Computed values

[DFT (PBEsol)] rhombohedral Cu4PtNi2Al (R-3m, rhombohedral), at 6 GPa: density of states within about 0.2 eV of the Fermi level = 0.494 states/eV per atom
[DFT (PBE)] orthorhombic Ag3Cu3Sn2 (Amm2, orthorhombic), -2% (010) biaxial strain: density of states within about 0.2 eV of the Fermi level = 0.294 states/eV per atom, mean in-plane stress, positive in tension = -1.887 GPa
[r2SCAN meta-GGA] orthorhombic HfTa4C5 (tetratantalum hafnium pentacarbide) (Immm, orthorhombic), uniaxial [001] strain of +0.5%: density of states within about 0.2 eV of the Fermi level = 0.253 states/eV per atom, energy relative to the unstrained cell = 0.459 meV/atom, uniaxial stress, positive in tension = 2.562 GPa
[rev-vdW-DF2] Ge2GaSbTe5 (R3m) (remark: doubtful): density of states within about 0.2 eV of the Fermi level = 0.400 states/eV per atom
[DFT-LDA] trigonal In2NAs (P3m1, trigonal): density of states within about 0.2 eV of the Fermi level = 0.200 states/eV per atom
[rev-vdW-DF2] Ag3Zn3Ga2 (Amm2) (remark: doubtful): density of states within about 0.2 eV of the Fermi level = 0.261 states/eV per atom
[optB86b-vdW] CoCuSn8 (C222): density of states within about 0.2 eV of the Fermi level = 0.501 states/eV per atom
[DFT (PBEsol)] trigonal PdPt (P-3m1, trigonal): density of states within about 0.2 eV of the Fermi level = 2.097 states/eV per atom, mean Fermi velocity = 2.740 10⁵ m/s
[DFT-LDA] VNbS4 (P-6m2): density of states within about 0.2 eV of the Fermi level = 0.862 states/eV per atom, largest spin moment on one atom = 0.476 μB
[DFT-LDA] Ti2VS4Se2 (P3m1): density of states within about 0.2 eV of the Fermi level = 0.438 states/eV per atom, spin polarisation near the Fermi level = 6.00 %, largest spin moment on one atom = 0.652 μB
[SCAN] ScRh (Pm-3m), on the lattice of YRh: density of states within about 0.2 eV of the Fermi level = 0.449 states/eV per atom
[r2SCAN meta-GGA] rhombohedral NbTaC2 (R-3m, rhombohedral), at the lattice parameters of HfTaC2: density of states within about 0.2 eV of the Fermi level = 0.365 states/eV per atom
[DFT (PBEsol)] Sn2GeC (P-4m2), -2% biaxial strain in the (001) plane: density of states within about 0.2 eV of the Fermi level = 0.223 states/eV per atom, mean Fermi velocity = 4.086 10⁵ m/s, energy relative to the unstrained cell = 7.177 meV/atom, mean in-plane stress, positive in tension = -2.620 GPa
[DFT (PBE)] TaNbMo2Se8, sheet: density of states within about 0.2 eV of the Fermi level = 0.602 states/eV per atom
[DFT (PBEsol)] ReSSe, sheet: density of states within about 0.2 eV of the Fermi level = 0.550 states/eV per atom, mean in-plane Young's modulus of the sheet = 125.7 N/m
[DFT-LDA] Hf2CS MAX phase (remark: doubtful): density of states within about 0.2 eV of the Fermi level = 0.183 states/eV per atom
[vdW-DF2] tetragonal WGeSi (I4mm, tetragonal): density of states within about 0.2 eV of the Fermi level = 0.170 states/eV per atom, mean Fermi velocity = 4.842 10⁵ m/s
[r²SCAN+SOC] trigonal InBSb2 (P3m1, trigonal), at 1.5 GPa: density of states within about 0.2 eV of the Fermi level = 0.200 states/eV per atom, mean Fermi velocity = 4.491 10⁵ m/s
[WC] cubic ZrS2 (zirconium disulphide) (Fm-3m, cubic) (remark: doubtful): density of states within about 0.2 eV of the Fermi level = 0.193 states/eV per atom
[DFT (PBEsol)] In2PSb (R3m), at 2 GPa (remark: doubtful): density of states within about 0.2 eV of the Fermi level = 0.040 states/eV per atom
[r²SCAN+rVV10] MnMg (Pm-3m) (remark: not the ground state; doubtful): density of states within about 0.2 eV of the Fermi level = 0.610 states/eV per atom, mean Fermi velocity = 5.935 10⁵ m/s, spin polarisation near the Fermi level = -51.10 %
[DFT (PBE)] tetragonal SnIn2SiO6 (I4/m, tetragonal): density of states within about 0.2 eV of the Fermi level = 0.290 states/eV per atom
[DFT (PBEsol)] trigonal SnGe (P3m1, trigonal), uniaxial [0001] strain of -1.2%: density of states within about 0.2 eV of the Fermi level = 0.111 states/eV per atom, uniaxial stress, positive in tension = -1.111 GPa
[DFT (PBE)] tetragonal SrCaCo2O4 (I4/mmm, tetragonal), +1.5% (110) biaxial strain: density of states within about 0.2 eV of the Fermi level = 0.659 states/eV per atom, spin polarisation near the Fermi level = -74.89 %, largest spin moment on one atom = 1.774 μB, energy relative to the unstrained cell = 2.880 meV/atom, mean in-plane stress, positive in tension = 2.535 GPa